1. ScAu8Ga2 [C2/m], (0 0 1) slab, 13.0 Å thick layer: r2SCAN density of states within about 0.2 eV of the Fermi energy 0.326 states/eV per atom
2. InAl3P2As2 [Cm], (0 1 0) slab, 8.0 Å thick layer: r2SCAN EA 4.06 eV
3. V8Co [I4/mmm], (1 1 0) slab, 6.2 Å thick layer: GAM work function φ 4.65 eV
4. AlB2-type yttrium diboride: PBEsol+SOC density of states within about 0.4 eV of the Fermi energy 0.359 states/eV per atom
5. Cu3O2F2 [P21/c], (0 1 0) slab, 9.0 Å thick layer: PBEsol (remark: doubtful: the cell isn't fully relaxed) work function φ 5.67 eV
6. Cs2PbSbH [P21/m]: r2SCAN me* 0.19 mₑ
7. TiSn2TaS8, neutral vacancy on the S sublattice (next to 1 Sn and 2 Ta) in a sheet, supercell of 36 atoms: PBEsol (remark: doubtful) work function φ 5.45 eV
8. Cd2HgSe3 [R3], Ga substituting for Cd (site 2 of 2), 1 in 8: r2SCAN unit-cell edge length a 7.544 Å, cell parameter along the c axis 21.15 Å, ⟨d⟩ from the doped site to its 4 NNs 2.449 Å, relative change in mean atomic volume -0.499 %
9. Ca7In3O2 [Cmmm], neutral vacancy on the O sublattice, supercell of 24 atoms: r2SCAN avg. 1NN radial relaxation around the defect (+ outward, − inward) 0.083 Å, largest displacement of a host atom 0.131 Å
10. Mo2SeS3 [Pm], sheet, thickness of 2 layers: r²SCAN+D3(BJ) (remark: doubtful) valence band maximum below the vacuum level 5.85 eV
11. Ti6CoCu5 [Cmm2], (0 1 0) slab, 6.5 Å thick layer: r2SCAN ⟨dNN⟩ 2.452 Å, extent of the slab's atomic coordinates along the surface normal 4.233 Å, minimum interatomic distance 2.286 Å
12. Co2WSi3 [P-4m2], Nb substituting for W, 1 in 4: r2SCAN unit-cell edge length a 3.843 Å, cell parameter along the c axis 5.482 Å, ⟨d⟩ from the doped site to its 4 NNs 2.383 Å, relative change in mean atomic volume 0.754 %